DFT results

| crystal | case | functional | length of the first reactant's hafnium–carbon bond undergoing reaction [Å] | Mayer bond order of the first reactant's reacting hafnium–carbon bond | Hirshfeld charge q_Hf in reactant 1 [e] | reacting Si-N bond distance in reactant 2 [Å] | MBO(Si–N) for the reacting bond in the second reactant | q_Hirshfeld(Si) in reactant 2 [e] |
|---|---|---|---|---|---|---|---|---|
| gas-phase reaction Hf(N(CH3)2)3Cp + Si(NH2)4 → Hf(N(CH3)2)3(NH2) + Si(NH2)3(cyclo[CHCHCHCHCH]) | second reactant: a molecular model of an amino group; surface modeled: silicon nitride | ωB97X-D3(BJ) | 2.51 | 1.60 | 0.63 | 1.72 | 1.18 | 0.46 |